MACE-MPA-0 (machine-learned potential) gives SrPt2CuSi2 (P-3m1) an elastic tensor component C44 of 24.26 GPa, a Poisson's ratio (Hill) of 0.391, a polycrystalline longitudinal sound velocity of 3.824 km/s, a polycrystalline shear wave velocity of 1.617 km/s and a Debye temperature ΘD from the average sound velocity of 205.8 K.
PET-OMat-S (machine-learned potential) gives PtPdGe (P4/nmm) an atomic volume of 15.9 Å³/atom.
MACE-MPA-0 (machine-learned potential) predicts that the ilmenite-type MgGeO3 (10-11) surface (No. 148) (4.1 Å thick) has an E_surf of 1.19 J m-2.
r2SCAN gives an antimony substitutional on bismuth (Sb_Bi) in Ga2SnBi2 (No. 139) (1 out of 10) (remark: doubtful: it includes the strain energy of another functional's geometry) a substitution energy E_sub of 0.04 eV.
PBEsol gives CuCdHgAlSe4 (No. 82) (remark: doubtful: the gap is so narrow that the bands may be crossed or inverted) a calculated VBM–CBM gap of 0.06 eV.
PBEsol predicts that the Ba2TiS3Se (010) surface (No. 71) (7.3 Å thick) has a VBM depth below vacuum of 4.33 eV.
HISS predicts that a free-standing 2D crystal of Nb3TeCl7 (No. 164) (1-layer-thick film) (remark: doubtful) has a VBM depth below vacuum of 6.35 eV.
vdW-DF2 gives the Sc4AgCu2Ga (10-10) surface (No. 166) (5.4 Å thick) (remark: doubtful: it includes the strain energy of another functional's geometry) an E_surf of 1.29 J m-2.
r2SCAN predicts that an arsenic substitutional on aluminum (As_Al) (site 1 of 2) in D022 NbAl3 (1 out of 27) has a DOS near EF (about ±0.4 eV) of 0.213 states/eV per atom.
r2SCAN+SOC gives the ordered Hf0.25Zr0.5Ti0.25N (110) surface (No. 99) (6.7 Å thick) (remark: doubtful) a DOS near EF (about ±0.2 eV) of 0.375 states/eV per atom.
vdW-DF3-opt1 predicts that the (11-20) surface of Pt2AuZn7 (P3m1) (4.3 Å film) has a work function Φ of 4.51 eV.
r2SCAN predicts that the BaSI (010) surface (No. 12) (12.7 Å thick) has an E_surf of 0.28 J m-2.
mBEEF gives a neutral vacant gallium site (Va_Ga) (11-fold site) in Rh3Ga4 (No. 166) (28-atom supercell) a DOS near EF (about ±0.4 eV) of 0.435 states/eV per atom.
r2SCAN gives Zr8Ir3Rh3Co2 (No. 8) an atomic volume of 17.7 Å³/atom.
PBEsol gives a platinum substitutional on copper (Pt_Cu) in Ag5Cu (No. 38) (1 out of 6) a DOS near EF (about ±0.4 eV) of 0.284 states/eV per atom.
PBEsol predicts that ordered K2PtTe1.5Se0.5 (No. 8) has an atomic volume of 30.5 Å³/atom.
RS-DDH predicts that a rhenium substitutional on nickel (Re_Ni) in BaNiO3 (No. 186) (1 out of 6) has a total magnetic moment per cell of 3 μB and a largest on-site spin moment of 1.492 μB.
PBEsol predicts that a neutral vacant palladium site (Va_Pd) in Co2PdAl3 (No. 123) (24-atom host supercell, chemical potentials taken from the elemental phases) has an E_f of 1.88 eV.
r2SCAN predicts that Co3CuNi (Cm) has a theoretical density of 9.136 g/cc, a mean nearest-neighbor separation of 2.439 Å, a lattice constant a of 7.775 Å, a b of 3.553 Å, a c-axis lattice parameter of 5.503 Å and a lattice angle β of the conventional cell of 134.3 °.
HSE06 gives Ca2Mn2O2SSe (No. 1) a lattice constant a of 5.883 Å, a b of 7.062 Å and a c-axis lattice parameter of 7.651 Å.
HSE06 predicts that a neutral vacant strontium site (Va_Sr) in SrMoNiP2 (No. 119) (25-atom supercell) has a DOS near EF (about ±0.4 eV) of 0.392 states/eV per atom.
PBEsol predicts that the Ir2Ni (010) surface (No. 71) (12.9 Å thick) has a work function Φ of 5.58 eV.
mBEEF gives InAl2GaBP5 (No. 8) (remark: doubtful: it includes the strain energy of another functional's geometry) an E_form of -0.33 eV per atom.
r2SCAN predicts that a neutral vacant scandium site (Va_Sc) (site 2 of 2) in ordered ScIn0.5Ga0.5O3 (No. 146) (40-atom host supercell, chemical potentials taken from the elemental phases) has an E_f of 14.12 eV.
PBEsol gives ordered CsRbTe0.25Se0.75 (No. 107) (remark: doubtful) a harmonic mean of the directional hole effective masses of 2.195 m₀.
r2SCAN predicts that MoGeSi (Fmm2) has a lattice constant a of 4.614 Å, a b of 13.85 Å, a c-axis lattice parameter of 7.997 Å, a theoretical density of 7.671 g/cc, a mean nearest-neighbor separation of 2.609 Å and a mean interatomic distance between molybdenum and its 10 nearest neighbouring atoms of 2.659 Å.
PET-OMat-S (machine-learned potential) gives ordered SnCd0.75Hg0.25S2 (No. 164) an atomic volume of 27.9 Å³/atom.
HISS predicts that the KNaPH (11-20) surface (No. 156) (14.9 Å thick) has a calculated minimum vertical band gap of 1.942 eV.
r2SCAN+rVV10 predicts that a zinc substitutional on magnesium (Zn_Mg) in MgNbGa2 (No. 123) (1 out of 8) has a substitution energy E_sub of -0.08 eV.
rev-vdW-DF2 gives NbMoSe4 (C2/m) a calculated VBM–CBM gap of 0.00 eV.
PBEsol predicts that ordered Hf0.25Zr0.75TiAs (No. 38) has a polycrystalline longitudinal sound velocity of 5.754 km/s, a polycrystalline shear wave velocity of 3.170 km/s and a Debye temperature ΘD from the average sound velocity of 408.3 K.
PBEsol gives PdAu6In2 (C2/m) a lowest ω_opt(Γ) (< 0 if imaginary) of 44.81 cm^-1.